First-principles data

Task: estimate the SCAN result for a B-for-C substitution (BC) (next to 3 Ti and 3 Zr) in trigonal ZrTi$_{2}$C$_{3}$ (space group #164) (1 in 12).
Answer: mean density of states in a window of roughly ±0.4 eV centred on E$_{F}$ 0.174 states/eV per atom

Q: What does DFT (LDA) give for a Ta-for-W substitution (TaW) in rhombohedral MoW$_{2}$N$_{3}$ (space group #155) (25% Ta)?
A: The mean density of states in a window of roughly ±0.4 eV centred on E$_{F}$ is 0.497 states/eV per atom.

Task: estimate the optB88-vdW result for 1T-tantalum disulphide (space group #164).
Answer: mean density of states in a window of roughly ±0.4 eV centred on E$_{F}$ 0.440 states/eV per atom

Task: estimate the DFT-PBE result for a Sn-for-Sb substitution (SnSb) in beta-Sn-type indium monoantimonide (under -0.8% of biaxial strain in the (001) plane, 12.5% Sn).
Answer: mean density of states in a window of roughly ±0.4 eV centred on E$_{F}$ 0.390 states/eV per atom

Task: estimate the DFT-PBE result for a Hf-for-Zr substitution (HfZr) in rhombohedral ordered Zr$_{0.5}$Ti$_{0.5}$N (space group #166) (25% Hf).
Answer: mean density of states in a window of roughly ±0.4 eV centred on E$_{F}$ 0.378 states/eV per atom

Q: What does r2SCAN+SOC give for Ti substituting for Hf (next to 3 C and 3 N) in Hf2ZrCN2 (space group P3m1) (1 in 8)?
A: The mean density of states in a window of roughly ±0.4 eV centred on E$_{F}$ is 0.281 states/eV per atom.

Task: estimate the AM05 result for cubic LiPtGa$_{2}$ (space group #225).
Answer: mean density of states in a window of roughly ±0.4 eV centred on E$_{F}$ 0.233 states/eV per atom

Task: estimate the PBE+D3(BJ) result for a Ta-for-Ti substitution (TaTi) in 1T-titanium(IV) selenide (under -3.6% of biaxial strain in the (0001) plane, 1 in 9).
Answer: mean density of states in a window of roughly ±0.4 eV centred on E$_{F}$ 0.376 states/eV per atom

Q: What does DFT-PBE give for tetragonal LaCuSbO (space group #129)?
A: The mean density of states in a window of roughly ±0.4 eV centred on E$_{F}$ is 0.331 states/eV per atom.

Task: estimate the PBE+D3(BJ) result for neutral As on the Ga site (AsGa) in trigonal GaAlNAs (space group #156) (36-atom cell).
Answer: mean density of states in a window of roughly ±0.4 eV centred on E$_{F}$ 0.098 states/eV per atom

Q: What does DFT-PBE give for a Pb-for-Na substitution (PbNa) in cubic Au$_{2}$Na (space group #227) (1 in 8)?
A: The mean density of states in a window of roughly ±0.4 eV centred on E$_{F}$ is 0.315 states/eV per atom.

Task: estimate the LDA (VWN) result for W substituting for Mo in A15 Mo3Si (space group Pm-3n) (16.7% W).
Answer: mean density of states in a window of roughly ±0.4 eV centred on E$_{F}$ 0.474 states/eV per atom